DD-PBE0 on HSE06 geometries predicts that a Fe dopant on a Ga site next to a S dopant on a N site (FeGa–SN) in GaN (charge +1, spin 5/2, about C3v symmetry, nucleus: Ga with 4 N at 1.93 to 1.96 Å, 2.92 Å from the atom with the most spin, mean of 3 alike) (remark: the isotropic part lacks core polarization) has an isotropic hyperfine parameter a(⁶⁹Ga) of 6.40 MHz and a dipolar hyperfine coupling T(⁶⁹Ga) (A∥ = A_iso + 2T) of 1.12 MHz.